We ran PBE on BaAs2 in P6/mmm and found that its DOS near E_F (about ±0.4 eV) is 0.469 states/eV per atom.
When Ti2SSe2Te in Pm is calculated with rev-vdW-DF2, the ΔE_f is -1.00 eV atom⁻¹.
When a 2D sheet of HfSTe is calculated with MS2, the DOS near E_F (about ±0.2 eV) is 0.199 states/eV per atom.
We ran rigid-ion Morse (force field) on Sr2ZrTiO6 in P4/mmm (1/1 SL) and found that its cell volume per atom is 13.3 Å^3/atom.
We ran PBE+D3 on a sheet of InSe (two layers, parallel, Se over Se) and found that its ionization energy is 5.80 eV.
We ran SCAN on α-titanium and found that its DOS near E_F (about ±0.4 eV) is 1.092 states/eV per atom.
We ran PBE on WSiGe in P4/mmm (1/1 SL) and found that its Debye temperature from elastic constants is 512.3 K.
We ran LDA on Pb2Sn2Se2TeS in P4/mmm (1/1 SL) and found that its cell volume per atom is 27.1 Å^3/atom.